We ran LDA on the neutral Sc vacancy (V_{Sc}) in scandium aluminum oxide ScAlO3 [R3c] (40-atom cell) and found that its net spin moment of the cell is 3 μB and its largest spin moment on one atom is 0.479 μB.